nitratine (NaNO3), zinc-on-sodium substitution, 1 out of 8
functional: PBE
substitution energy: 3.23 eV

ZrTi2PdSi4 (Pm), Co substituting for Pd, 1 in 4
functional: r2SCAN
remark: doubtful: it includes the strain energy of another functional's geometry
substitution energy: 0.37 eV

ordered In0.5Ga0.5P (Cm), selenium-on-phosphorus substitution (site 2 of 6), 1 out of 18
functional: PBEsol
substitution energy: 0.56 eV

HfSSe (P3m1), antimony-on-hafnium substitution, 1 out of 9
functional: PBE+D3(BJ)
substitution energy: 4.25 eV

Mn2BiSbO6 (R3), cadmium-on-manganese substitution (site 1 of 2), 1 out of 6
functional: PBE
substitution energy: 1.46 eV

ordered MoS1.5Se0.5 (P-3m1), tellurium-on-selenium substitution, 1 out of 6
functional: MACE-MPA-0+D3(BJ) (machine-learned potential)
substitution energy: 0.87 eV

Au3AgIn (P3m1), Sn substituting for In, 1 in 6
functional: LAK
remark: doubtful: it includes the strain energy of another functional's geometry
substitution energy: 0.54 eV

titanium vanadium aluminum carbide Ti3VAl2C2 (P3m1), tantalum-on-titanium substitution (site 3 of 3), 1 out of 12
functional: PET-OMat-S (machine-learned potential)
substitution energy: 0.28 eV

antiperovskite Ca3PbO (Pm-3m), N substituting for O, 1 in 7
functional: PBEsol
substitution energy: 3.53 eV

K2NaGaAs2 (C2/c), Hg substituting for Ga, 1 in 4
functional: PBEsol
substitution energy: 1.26 eV

vanadium boride V3B2 (P4/mbm), tantalum-on-vanadium substitution (6-fold site), 1 out of 18
functional: PBEsol
substitution energy: 0.36 eV

ordered Si0.5Ge0.5C (P-4m2), boron-on-carbon substitution (next to 4 Si), 1 out of 16
functional: LDA
remark: doubtful: it includes the strain energy of another functional's geometry
substitution energy: 1.87 eV

Ga3As2Sb (P3m1), sulfur-on-antimony substitution (site 2 of 2), 1 out of 6
functional: PBE
substitution energy: -0.57 eV

Ga3P2Sb (P3m1), germanium-on-phosphorus substitution (site 4 of 4), 1 out of 12
functional: PBE
substitution energy: 1.01 eV

zinc-blende GaN (F-43m), In substituting for Ga, 1 in 16
functional: PBE
substitution energy: 1.48 eV

ordered Hf0.25Ti0.75Si2 (C222), arsenic-on-silicon substitution (next to 5 Si and 5 Ti), 1 out of 24
functional: SevenNet-0 (machine-learned potential)
substitution energy: -0.05 eV

Hf2N2S (P6_3/mmc), fluorine-on-sulfur substitution, 1 out of 6
functional: PBEsol
substitution energy: -0.86 eV

copper silver gallium selenide CuAgGa2Se4 (I-4), lead-on-copper substitution, 1 out of 4
functional: MACE-MPA-0 (machine-learned potential)
substitution energy: 0.61 eV

Ag4SrAsSb (R3m), germanium-on-arsenic substitution, 1 out of 4
functional: PET-MAD-S 1.6 (machine-learned potential)
substitution energy: 0.65 eV

barium germanide Ba2Ge (Pnma), aluminum-on-germanium substitution, 1 out of 8
functional: PET-OMat-S+D3(BJ) (machine-learned potential)
substitution energy: 1.59 eV

lithium tantalum niobium sulfide Li2TaNbS6 (Pmc2_1), hafnium-on-tantalum substitution, 1 out of 4
functional: PET-OMat-S (machine-learned potential)
substitution energy: -0.64 eV

potassium rubidium gold antimonide KRb2Au3Sb2 (R-3m), barium-on-potassium substitution, 1 out of 4
functional: r2SCAN
remark: doubtful
substitution energy: -0.15 eV

CoCuAl intermetallic (F-43m), silver-on-copper substitution, 1 out of 8
functional: PET-OMat-S (machine-learned potential)
substitution energy: 0.85 eV

niobium vanadium selenide Nb4VSe8 (P6_3/mmc), iodine-on-selenium substitution (3-fold site), 1 out of 16
functional: r2SCAN
substitution energy: 0.66 eV

tin platinum selenide SnPt2Se6 (P-3m1), chlorine-on-selenium substitution (site 1 of 3), 1 out of 24
functional: PBE+D3(BJ)
remark: doubtful: it relaxed to a cell whose proportions differ from the given one's by over 8%
substitution energy: 0.53 eV

yttrium boride YB6 (Pm-3m), lutetium-on-yttrium substitution, 1 out of 8
functional: r2SCAN
substitution energy: 0.83 eV

hafnium tin oxide HfSnO4 (Cmmm), tantalum-on-hafnium substitution, -0.8% biaxial strain in the (010) plane ({110} in the parent tetragonal cell), 1/4 doping
functional: PBE
remark: doubtful: it includes the strain energy of another functional's geometry
substitution energy: 2.65 eV

Ni2Al5 (R-3m), Si substituting for Al (site 2 of 3), 1 in 20
functional: PET-MAD-S 1.6 (machine-learned potential)
substitution energy: 0.38 eV

GaInSSe, arsenic-on-sulfur substitution in a sheet, 1 out of 9
functional: SevenNet-l3i5 (machine-learned potential)
substitution energy: 0.97 eV

Al2PAs (R3m), Bi substituting for As, 1 in 13
functional: PBE+D3(BJ)
remark: doubtful: it includes the strain energy of another functional's geometry
substitution energy: 1.76 eV

ordered Ta0.5Nb0.5C (P-6m2), tungsten-on-niobium substitution, 1 out of 9
functional: LDA
substitution energy: 0.02 eV

zinc-blende InN, lead-on-indium substitution, 1 out of 16
functional: revPBE+D3(BJ)
remark: doubtful: it includes the strain energy of another functional's geometry
substitution energy: 1.58 eV